DFT results

Crystal & Symmetry & System & Method & Remark & Result \\
\hline
ferroelectric lithium metaniobate & - & Mg at an interstitial site & HSE06 & a lower state may be missing; the guest may have taken a host atom's site; this method missed its lab check on levels & free-to-bound emission linewidth at room temperature (hole capture in charge state +1) 0.64 eV \\
a-HfO$_{2}$ (6.7 OH/nm²) & - & surface Hf atom (bonded to 6 O, and to N of the adsorbate; 1.4 Å below the adsorbate-free surface's top heavy atom) beside intact adsorbed ZrCp(NMe2)3, surface coverage 0.84 nm⁻² & r²SCAN+rVV10 & one small patch, and a learned potential made the glass; a bond of the surface opens & minimum bond distance r$_{min}$(Hf–O) 2.06 Å; d$_{max}$(Hf–O) 2.29 Å; d(Hf–N_ads) 2.34 Å \\
(001)-oriented ferroelectric KNbO$_{3}$ film (P4mm) sandwiched between short-circuited VN(001) electrodes & - & 17 cation planes thick, ending in NbO2, rock-salt VN strained to fit the film, abrupt single-domain model & r²SCAN+rVV10 & not checked against measurements; carriers spilled into the film in r2SCAN+rVV10, so barriers and fields reflect a pinned band edge, not the interface & out-of-plane polarization at the film center normalized to the bulk value 94 % \\
amorphous oxide of In and Ga in the atomic ratio 3:1 & - & O atom (neighbours In at 2.09 Å (which has 6 O), In at 2.09 Å (6 O), In at 2.19 Å (6 O); 2.58 Å from the defect) at interstitial H (charge -1; as H on metal; nearest metals Ga at 1.5 Å, In at 2.3 Å, In at 2.5 Å, In at 3.3 Å and Ga at 3.4 Å) & r2SCAN & such values missed their lab check; a learned potential made the glass; usually not the lowest form at this charge; includes a lasting rearrangement of the glass & ¹⁷O quadrupolar coupling constant C_Q 3.79 MHz; η$_{Q}$ 0.17 \\
electron-impact ion-pair formation from gas-phase HfCl(OH) giving Hf(OH)⁺ and Cl⁻ & - & - & ωB97M-V//ωB97X-D3(BJ) & not checked against measurements; the spin-orbit correction may lower a closed shell slightly too much; spin-contaminated & thermochemical threshold at 0 K 8.04 eV \\
amorphous InGaZnO4 with 6.9 OH per nm² & - & Cl atom (bonded to In, and to In of the surface) of intact adsorbed InCl3, coverage 0.86 per nm² & PBEsol ΔSCF on r²SCAN+rVV10 geometries & its lab check passed, but had no case like this; one small patch, and a learned potential made the glass; the surface is metastable, as it has a lower form; partly dissociated, with a bond stretched by over 18%; a bond of the surface opens & Cl 2p3/2 XPS binding energy referred to the vacuum level of the surface before adsorption and calibrated to a single measured peak 203.57 eV \\
cadmium(II) selenide & P6$_{3}$mc & I2 stacking fault on (0001) & r2SCAN & - & expansion normal to the fault plane 0.003 Å; potential energy offset for electrons across the fault, cation-face side minus anion-face side -0.054 eV \\
thermal-mode ALD Ru on Ru(0001) (precursor: RuCl4, co-reactant: (CH3)2NNH2) & - & doses: 10 Pa for 2 s then 100 Pa for 10 s, with 5 s purges & a mean-field microkinetic model on RPBE//rev-vdW-DF2 (worse than guessing on published processes) & this model missed its lab check; no growth of Ru; that may be false, as this functional puts deposition too far uphill & net Ru atom uptake per ALD cycle at 100 °C 0.00 atoms/nm²; net Ru atom uptake per ALD cycle at 200 °C 0.00 atoms/nm²; net Ru atom uptake per ALD cycle at 300 °C 0.00 atoms/nm² \\